Computed values

Ir3Cr2Ti (Cmmm, no. 65) by r2SCAN meta-GGA → cell volume per atom 14 Å³/atom
Ti3MgO6 (R-3, no. 148) by r2SCAN meta-GGA → cell volume per atom 10 Å³/atom
Ga2Pt2Te5 (P-3m1, no. 164) by r²SCAN+rVV10 → cell volume per atom 26 Å³/atom
Mn2CrS3 (C2/c) by HSE06 hybrid DFT → cell volume per atom 17 Å³/atom